Relaxed structures from a DFT study of interstitial Ag at the perfect screw dislocation in ZnS (F-43m)

They can include metastable forms and reference structures, such as a clean host or a free molecule. Learned potentials proposed many of the starting structures, and made any amorphous part.

The defect in the dipole's cell (AgS288Zn288, charge +1), relaxed in r2SCAN:
577
Lattice="20.1315 -18.6379 1.9058 19.5898 18.6379 -1.9058 0 0 15.2456" pbc="T T T"
Zn 13.951 9.648 -0.678
Zn 27.181 9.756 -0.749
Zn 24.969 6.649 -0.648
S 24.979 8.975 -0.6
S 13.953 11.98 -0.627
S 22.778 5.851 -0.534
Zn 18.36 6.573 -0.526
S 18.365 8.905 -0.536
Zn 20.559 9.705 -0.51
S 20.553 12.035 -0.397
Zn 16.146 12.767 -0.435
Zn 22.745 12.837 -0.433
S 16.111 15.094 -0.193
S 22.702 15.164 -0.209
Zn 18.294 15.901 -0.139
S 1.885 -0.383 0.16
Zn 4.065 0.428 0.212
Zn 37.191 0.351 0.241
Zn 25.141 -2.652 0.284
S 34.995 -0.46 0.327
Zn 11.919 -2.741 0.397
S 8.471 -0.347 0.407
S 4.03 2.751 0.442
Zn 6.221 3.535 0.618
Zn 32.77 3.473 0.643
S 6.223 5.863 0.668
Zn 29.688 -5.902 0.841
S 32.715 5.801 0.783
S 29.776 -3.568 0.865
S 30.495 2.835 0.904
Zn 8.432 6.6 0.891
Zn 28.286 6.635 1.017
Zn 10.646 9.664 0.981
Zn 9.794 -5.756 1.126
S 10.656 2.679 1.067
S 12.854 5.776 1.126
S 28.287 8.963 1.129
Zn 10.636 0.352 1.159
S 26.083 5.875 1.245
S 15.061 8.878 1.238
S 7.591 -6.55 1.306
Zn 12.865 3.439 1.27
Zn 26.064 3.557 1.304
Zn 15.057 6.545 1.284
Zn 23.865 9.743 1.321
S 9.808 -3.426 1.36
Zn 30.234 0.684 1.401
S 17.284 2.679 1.444
S 19.473 5.812 1.385
Zn 21.664 6.614 1.373
S 21.671 8.944 1.388
Zn 17.257 9.667 1.367
S 23.886 2.753 1.464
Zn 19.472 3.482 1.491
S 17.255 11.998 1.464
S 23.863 12.073 1.45
Zn 19.445 12.8 1.521
Zn 31.863 -2.871 1.599
Zn 5.296 -2.66 1.631
S 15.126 -0.459 1.567
S 28.214 -0.383 1.556
S 21.729 -0.387 1.736
Zn 17.308 0.351 1.654
Zn 23.895 0.435 1.689
S 19.404 15.127 1.743
Zn 21.588 15.938 1.725
S 19.656 -3.512 2.057
Zn 15.251 -2.763 2.072
Zn 21.833 -2.706 2.077
S 5.171 -0.356 2.1
S 38.311 -0.418 2.113
Zn 0.776 0.393 2.086
S 26.275 -3.454 2.233
Zn 19.753 -15.156 2.316
S 17.514 -6.636 2.346
Zn 19.702 -5.839 2.288
S 13.081 -3.555 2.309
Zn 33.858 0.331 2.28
Zn 7.341 0.45 2.315
S 17.556 -15.957 2.362
S 19.742 -12.825 2.426
Zn 21.938 -12.03 2.44
S 21.937 -9.696 2.425
Zn 17.524 -8.964 2.445
S 24.127 -6.574 2.362
Zn 15.334 -12.071 2.529
Zn 24.134 -8.911 2.496
Zn 26.324 -5.804 2.481
Zn 28.462 -2.747 2.512
S 33.835 2.661 2.516
S 7.335 2.768 2.535
S 15.326 -9.745 2.577
Zn 13.104 -5.868 2.551
S 31.683 -0.533 2.572
S 28.562 -9.7 2.689
Zn 31.615 6.605 2.721
S 30.789 -6.642 2.797
S 9.542 5.81 2.826
Zn 10.902 -8.907 2.862
Zn 9.539 3.474 2.929
Zn 29.356 3.597 2.876
S 29.388 5.893 2.922
S 11.754 8.887 2.911
S 10.901 -6.576 2.986
Zn 11.752 6.553 3.012
Zn 13.96 9.635 3.137
Zn 27.18 9.757 3.063
Zn 32.991 -5.907 3.187
Zn 6.473 -5.778 3.243
S 11.805 -0.52 3.213
S 13.97 2.648 3.208
S 27.181 2.777 3.2
S 16.166 5.774 3.204
Zn 24.968 6.651 3.164
S 24.978 8.978 3.21
S 13.968 11.965 3.191
Zn 16.165 3.441 3.328
S 22.777 5.852 3.276
Zn 18.359 6.572 3.284
S 18.367 8.904 3.274
Zn 20.56 9.705 3.3
Zn 8.593 -2.616 3.417
Zn 13.98 0.308 3.423
S 20.587 2.717 3.409
Zn 22.769 3.525 3.367
S 20.556 12.035 3.413
Zn 16.157 12.761 3.377
Zn 22.747 12.838 3.377
S 33.002 -3.58 3.472
S 6.424 -3.443 3.488
Zn 27.114 0.473 3.498
S 18.433 -0.419 3.59
S 24.98 -0.368 3.625
Zn 20.611 0.392 3.619
S 16.131 15.087 3.626
S 22.705 15.166 3.601
Zn 35.171 -2.761 3.65
Zn 18.308 15.902 3.675
Zn 18.539 -2.736 3.939
S 16.364 -3.544 3.996
S 22.95 -3.483 4.013
S 1.888 -0.382 3.968
Zn 4.067 0.429 4.022
Zn 37.196 0.356 4.048
Zn 25.125 -2.679 4.087
S 35.006 -0.455 4.127
S 20.863 -15.919 4.209
S 20.814 -6.606 4.207
Zn 16.405 -5.865 4.248
Zn 23.004 -5.814 4.246
Zn 11.918 -2.741 4.207
S 8.472 -0.347 4.217
Zn 16.453 -15.185 4.292
Zn 23.054 -15.119 4.257
S 23.048 -12.789 4.348
Zn 18.633 -12.062 4.339
S 18.631 -9.731 4.349
Zn 20.825 -8.938 4.324
S 4.032 2.753 4.253
S 16.434 -12.855 4.418
S 25.249 -9.671 4.417
S 14.216 -6.646 4.446
S 27.453 -6.566 4.417
Zn 6.222 3.537 4.429
Zn 25.246 -12.006 4.465
Zn 14.22 -8.969 4.496
S 29.689 -3.473 4.474
Zn 32.729 3.462 4.455
S 6.224 5.866 4.479
Zn 27.455 -8.91 4.566
Zn 29.664 -5.816 4.64
Zn 30.492 0.377 4.633
S 32.709 5.792 4.596
S 12.01 -9.705 4.739
S 30.507 2.702 4.671
Zn 8.434 6.603 4.701
Zn 10.642 9.687 4.78
Zn 9.793 -5.755 4.938
S 10.657 2.678 4.879
S 12.857 5.77 4.944
Zn 28.273 6.659 4.86
Zn 10.637 0.351 4.971
S 28.282 8.981 4.951
S 7.59 -6.548 5.118
Zn 12.867 3.434 5.085
Zn 26.057 3.561 5.115
S 26.076 5.881 5.059
Zn 15.061 6.537 5.097
S 15.068 8.868 5.052
Zn 23.864 9.746 5.132
S 9.806 -3.425 5.172
S 19.472 5.813 5.197
Zn 21.662 6.616 5.183
S 21.67 8.946 5.2
Zn 17.262 9.662 5.18
S 28.327 -0.362 5.321
S 17.282 2.68 5.256
S 23.878 2.754 5.277
Zn 19.47 3.483 5.302
S 17.262 11.993 5.277
S 23.863 12.076 5.263
Zn 19.45 12.798 5.334
Zn 31.809 -2.753 5.351
Zn 5.299 -2.659 5.441
S 15.124 -0.459 5.378
Zn 17.305 0.351 5.465
Zn 23.882 0.434 5.514
Zn 21.595 15.939 5.537
S 21.718 -0.386 5.552
S 19.414 15.125 5.556
S 19.649 -3.514 5.867
Zn 15.248 -2.763 5.881
Zn 21.824 -2.705 5.885
S 5.175 -0.354 5.909
S 38.32 -0.418 5.917
Zn 0.783 0.394 5.895
S 26.27 -3.453 6.036
Zn 19.756 -15.154 6.129
Zn 19.699 -5.841 6.099
S 13.079 -3.555 6.119
Zn 33.876 0.319 6.082
Zn 7.344 0.452 6.125
S 17.56 -15.954 6.175
S 19.743 -12.824 6.237
S 21.938 -9.695 6.236
S 17.512 -6.638 6.157
S 24.128 -6.572 6.173
Zn 28.438 -2.642 6.175
Zn 15.329 -12.079 6.341
Zn 21.939 -12.028 6.251
Zn 17.522 -8.967 6.257
Zn 24.135 -8.908 6.306
Zn 26.327 -5.797 6.288
S 31.695 -0.524 6.32
S 33.833 2.655 6.319
S 7.336 2.77 6.346
S 15.324 -9.751 6.388
Zn 13.104 -5.867 6.363
S 28.563 -9.696 6.499
Zn 31.604 6.594 6.531
S 30.781 -6.614 6.577
Zn 29.384 3.513 6.621
S 9.543 5.813 6.636
Zn 10.902 -8.904 6.677
Zn 9.541 3.477 6.74
S 29.394 5.838 6.716
S 11.749 8.9 6.713
S 10.901 -6.574 6.799
Zn 11.751 6.564 6.821
Zn 13.959 9.633 6.942
Zn 27.177 9.765 6.884
Zn 32.986 -5.898 6.984
S 11.805 -0.519 7.026
S 13.971 2.647 7.023
S 27.186 2.776 6.996
S 16.168 5.773 7.02
Zn 24.961 6.658 6.975
S 24.975 8.984 7.023
S 13.968 11.961 6.986
Zn 6.473 -5.776 7.056
Zn 16.166 3.44 7.143
S 22.772 5.856 7.088
Zn 18.361 6.571 7.098
S 18.368 8.903 7.09
Zn 20.56 9.705 7.114
S 32.978 -3.578 7.219
Zn 8.593 -2.615 7.23
Zn 13.981 0.306 7.237
Zn 27.18 0.461 7.209
S 20.583 2.72 7.222
Zn 22.764 3.53 7.177
S 20.555 12.035 7.229
Zn 16.156 12.759 7.185
Zn 22.747 12.838 7.191
S 6.424 -3.441 7.301
Zn 35.15 -2.769 7.447
S 18.427 -0.42 7.402
S 25.017 -0.354 7.422
Zn 20.601 0.395 7.431
S 16.13 15.085 7.422
S 22.704 15.166 7.417
Zn 18.308 15.9 7.48
Zn 18.527 -2.737 7.744
S 16.356 -3.547 7.806
S 22.947 -3.478 7.819
S 1.896 -0.381 7.776
Zn 4.073 0.431 7.832
Zn 25.12 -2.663 7.876
S 35.024 -0.461 7.926
Zn 37.209 0.356 7.851
S 20.866 -15.918 8.021
S 20.814 -6.605 8.018
Zn 11.919 -2.741 8.02
S 8.472 -0.345 8.03
Zn 16.446 -15.187 8.103
Zn 23.057 -15.118 8.068
Zn 18.632 -12.063 8.15
Zn 20.825 -8.937 8.134
Zn 16.402 -5.868 8.058
Zn 23.002 -5.81 8.053
S 4.034 2.754 8.064
S 16.433 -12.856 8.23
S 23.049 -12.787 8.159
S 18.631 -9.732 8.16
S 25.25 -9.669 8.228
S 27.453 -6.563 8.225
S 29.686 -3.456 8.157
Zn 6.224 3.538 8.24
Zn 25.247 -12.004 8.276
Zn 14.216 -8.975 8.307
S 14.213 -6.651 8.257
Zn 30.508 0.376 8.301
Zn 32.73 3.457 8.256
S 6.225 5.867 8.29
Zn 27.455 -8.908 8.375
Zn 29.66 -5.797 8.423
S 32.71 5.789 8.405
S 12.007 -9.714 8.55
S 30.513 2.696 8.463
Zn 8.435 6.604 8.512
Zn 28.285 6.636 8.65
Zn 10.637 9.698 8.584
S 10.657 2.68 8.691
Zn 9.794 -5.753 8.751
Zn 10.636 0.353 8.783
S 12.856 5.776 8.752
S 28.286 8.964 8.757
S 7.589 -6.542 8.933
Zn 12.866 3.438 8.896
Zn 26.059 3.569 8.898
S 26.078 5.887 8.863
Zn 15.059 6.543 8.909
S 15.063 8.876 8.865
Zn 23.864 9.745 8.947
S 9.807 -3.423 8.984
S 19.472 5.813 9.012
Zn 21.662 6.616 8.998
S 21.67 8.946 9.014
Zn 17.259 9.665 8.993
Zn 31.804 -2.759 9.097
S 28.339 -0.342 9.104
S 17.284 2.679 9.071
S 23.882 2.759 9.083
Zn 19.471 3.483 9.117
S 17.254 11.996 9.091
S 23.862 12.075 9.077
Zn 19.444 12.8 9.147
S 15.125 -0.461 9.193
Zn 5.298 -2.659 9.255
Zn 17.306 0.35 9.281
Zn 23.89 0.439 9.297
S 21.723 -0.381 9.356
S 19.402 15.127 9.372
Zn 21.586 15.938 9.351
S 19.632 -3.516 9.673
Zn 15.25 -2.764 9.696
Zn 21.799 -2.701 9.674
S 5.173 -0.353 9.724
S 38.336 -0.418 9.72
Zn 0.794 0.396 9.704
S 26.263 -3.449 9.83
Zn 28.43 -2.624 9.837
Zn 19.756 -15.153 9.939
Zn 19.696 -5.843 9.908
S 13.08 -3.556 9.932
Zn 33.892 0.321 9.865
Zn 7.343 0.453 9.938
S 17.561 -15.955 9.985
S 19.743 -12.823 10.048
S 21.938 -9.695 10.047
S 17.509 -6.64 9.968
S 24.126 -6.571 9.982
S 31.71 -0.521 10.005
Zn 21.939 -12.028 10.062
Zn 17.52 -8.968 10.067
Zn 24.135 -8.909 10.116
Zn 26.323 -5.797 10.09
S 33.835 2.655 10.127
Zn 15.327 -12.08 10.151
S 15.323 -9.752 10.199
Zn 13.104 -5.869 10.174
S 7.337 2.77 10.158
S 28.563 -9.695 10.308
Zn 31.609 6.595 10.338
S 30.769 -6.6 10.374
Zn 29.401 3.514 10.409
S 9.542 5.815 10.448
Zn 10.901 -8.908 10.486
S 29.4 5.837 10.521
S 11.746 8.907 10.518
S 10.901 -6.577 10.61
Zn 9.54 3.479 10.552
Zn 11.749 6.569 10.629
Zn 27.181 9.755 10.689
Zn 32.986 -5.922 10.78
S 11.805 -0.519 10.838
S 13.971 2.649 10.833
S 27.186 2.815 10.792
S 16.166 5.776 10.831
Zn 24.968 6.651 10.787
S 24.978 8.978 10.835
Zn 13.955 9.645 10.757
S 13.953 11.976 10.805
Zn 6.471 -5.775 10.871
Zn 27.148 0.519 10.929
S 22.777 5.853 10.901
Zn 18.36 6.573 10.91
S 18.365 8.905 10.902
Zn 20.558 9.705 10.926
S 32.991 -3.602 10.963
Zn 8.593 -2.615 11.042
Zn 13.98 0.308 11.049
S 20.589 2.718 11.035
Zn 16.165 3.442 10.955
Zn 22.771 3.527 10.986
S 20.553 12.036 11.04
Zn 16.145 12.765 10.997
Zn 22.745 12.837 11.003
S 6.424 -3.441 11.114
Zn 35.16 -2.771 11.244
S 18.435 -0.42 11.216
S 25.015 -0.349 11.218
Zn 20.612 0.392 11.243
S 16.108 15.092 11.241
S 22.701 15.165 11.228
Zn 18.29 15.903 11.296
S 16.363 -3.545 11.621
S 22.896 -3.49 11.612
Zn 18.538 -2.737 11.566
Zn 25.036 -2.666 11.625
S 1.888 -0.381 11.595
Zn 4.067 0.429 11.647
Zn 37.233 0.359 11.65
S 35.055 -0.458 11.704
S 20.868 -15.917 11.831
S 20.808 -6.609 11.829
Zn 11.919 -2.741 11.832
S 8.471 -0.346 11.842
Zn 16.448 -15.187 11.912
Zn 23.059 -15.117 11.879
Zn 20.822 -8.941 11.945
Zn 16.403 -5.867 11.871
Zn 22.997 -5.822 11.863
S 29.693 -3.446 11.907
S 4.033 2.753 11.876
S 16.433 -12.856 12.04
S 23.05 -12.787 11.971
Zn 18.632 -12.064 11.96
S 18.628 -9.733 11.971
S 25.249 -9.67 12.04
S 27.449 -6.568 12.028
Zn 30.599 0.389 11.971
Zn 25.247 -12.005 12.087
Zn 14.217 -8.974 12.118
S 14.214 -6.649 12.069
Zn 6.223 3.537 12.052
Zn 32.736 3.462 12.063
S 6.225 5.867 12.102
Zn 27.456 -8.916 12.186
Zn 29.643 -5.787 12.226
S 32.712 5.791 12.216
S 30.517 2.692 12.267
Zn 8.434 6.605 12.324
S 12.009 -9.714 12.36
Zn 10.639 9.701 12.39
S 10.656 2.681 12.502
Zn 28.29 6.632 12.457
Zn 9.794 -5.756 12.561
Zn 10.636 0.353 12.594
S 12.854 5.778 12.561
S 28.288 8.96 12.567
S 7.591 -6.55 12.743
Zn 12.865 3.441 12.706
Zn 26.064 3.559 12.72
S 26.083 5.879 12.679
Zn 15.057 6.547 12.72
S 15.06 8.88 12.676
S 9.808 -3.426 12.795
Zn 31.917 -2.782 12.838
S 19.473 5.812 12.822
Zn 21.664 6.615 12.809
S 21.671 8.944 12.824
Zn 17.256 9.668 12.804
Zn 23.865 9.743 12.757
S 28.326 -0.22 12.871
S 17.285 2.68 12.881
S 23.888 2.754 12.897
Zn 19.473 3.483 12.927
S 17.25 12 12.9
S 23.863 12.073 12.886
S 15.127 -0.46 13.003
Zn 19.441 12.8 12.957
Zn 5.295 -2.659 13.067
Zn 28.069 -2.486 13.083
Zn 17.308 0.351 13.091
Zn 23.899 0.435 13.109
S 21.734 -0.386 13.171
S 19.399 15.128 13.179
Zn 21.583 15.937 13.161
S 19.652 -3.513 13.495
Zn 15.251 -2.763 13.508
Zn 21.828 -2.703 13.517
S 5.171 -0.355 13.536
S 38.311 -0.417 13.548
Zn 0.776 0.392 13.523
S 26.147 -3.48 13.599
S 31.842 -0.586 13.591
Zn 19.758 -15.152 13.75
Zn 19.699 -5.84 13.723
S 13.081 -3.556 13.744
Zn 33.985 0.33 13.664
Zn 7.341 0.451 13.75
S 17.564 -15.952 13.795
S 17.513 -6.637 13.781
S 24.122 -6.577 13.795
S 19.743 -12.822 13.859
Zn 21.939 -12.03 13.874
S 21.936 -9.697 13.859
Zn 17.522 -8.966 13.879
Zn 24.131 -8.915 13.929
Zn 26.329 -5.836 13.902
S 33.835 2.656 13.938
Zn 15.33 -12.078 13.961
S 15.324 -9.75 14.011
Zn 13.104 -5.869 13.986
S 7.335 2.769 13.969
S 28.562 -9.693 14.122
Zn 31.608 6.594 14.147
S 30.768 -6.592 14.176
Zn 29.382 3.495 14.209
Zn 10.902 -8.909 14.296
S 9.542 5.814 14.259
S 29.4 5.825 14.33
S 11.743 8.907 14.329
S 10.901 -6.578 14.421
Zn 9.54 3.477 14.363
Zn 11.749 6.569 14.439
Zn 32.979 -5.885 14.605
S 11.805 -0.519 14.648
S 13.97 2.649 14.642
S 27.189 2.788 14.623
S 16.166 5.776 14.64
Zn 6.472 -5.778 14.679
S 32.957 -3.571 14.838
Zn 27.143 0.495 14.837
S 20.59 2.717 14.845
Zn 16.165 3.443 14.764
Zn 22.772 3.525 14.799
S 6.424 -3.443 14.924
Zn 8.593 -2.616 14.853
Ag 29.927 -1.432 14.877
Zn 13.98 0.308 14.859
S 18.436 -0.42 15.025
S 25.013 -0.357 15.04
Zn 35.127 -2.773 15.071
Zn 20.613 0.392 15.054
S 16.364 -3.545 15.432
S 22.966 -3.476 15.449
Zn 18.538 -2.737 15.377
S 20.864 -15.92 15.644
S 20.817 -6.603 15.641
Zn 16.451 -15.181 15.722
Zn 23.055 -15.12 15.691
Zn 16.404 -5.867 15.682
Zn 23.006 -5.811 15.682
S 23.048 -12.79 15.783
Zn 18.635 -12.061 15.772
S 18.632 -9.729 15.783
Zn 20.826 -8.936 15.758
S 16.435 -12.852 15.852
Zn 25.246 -12.009 15.9
S 25.246 -9.674 15.851
Zn 14.217 -8.973 15.929
S 14.215 -6.649 15.88
S 27.452 -6.568 15.852
Zn 27.451 -8.915 16.001
S 12.008 -9.715 16.172
